First-principles data

HSE06 gives Si on Ga's site next to a vacancy of Ga in wurtzite GaN (P63mc) (charge -1, spin 1/2, about C1 symmetry, nucleus: Ga with 4 N at 1.94 to 1.96 Å, 4.74 Å from the atom with the most spin) (remark: the isotropic part lacks core polarization) an A_iso(⁶⁹Ga) of 7.61 MHz and a b(⁶⁹Ga) (axial hf term, A∥ = a + 2b) of 1.91 MHz.
PBEsol on HSE06 geometries predicts that the Ga_As defect in GaAs (charge -1, spin 1/2, about C3v symmetry, nucleus: Ga with 4 As at 2.46 Å, 6.23 Å from the atom with the most spin, mean of 3 alike) (remark: the isotropic part lacks core polarization) has an A_iso(⁶⁹Ga) of 35.6 MHz and a b(⁶⁹Ga) (axial hf term, A∥ = a + 2b) of 5.37 MHz.
PBEsol on HSE06 geometries predicts that F_O–V_Ga in beta-Ga2O3 (charge 0, spin 1, on the Ga site with 4 O at a mean 1.84 Å and the O site with 3 Ga at a mean 1.91 Å, about C1 symmetry, nucleus: Ga with 4 O at 1.83 to 1.86 Å, 6.23 Å from the atom with the most spin) (remark: the isotropic part lacks core polarization) has an A_iso(⁶⁹Ga) of -23.9 MHz and a b(⁶⁹Ga) (axial hf term, A∥ = a + 2b) of 0.73 MHz.
r²SCAN on HSE06 geometries gives the Mn_Ga defect in InGaZnO4 (P2/m, no. 10) (Ga and Zn ordered in rows, charge +2, spin 1, about Cs symmetry, nucleus: Ga with 5 O at 1.85 to 2.09 Å, 3.35 Å from the atom with the most spin, mean of 2 alike) (remark: the isotropic part lacks core polarization; in a test radical the isotropic part was over 25% off the all-electron value) an A_iso(⁶⁹Ga) of 12.5 MHz and a b(⁶⁹Ga) (axial hf term, A∥ = a + 2b) of 0.52 MHz.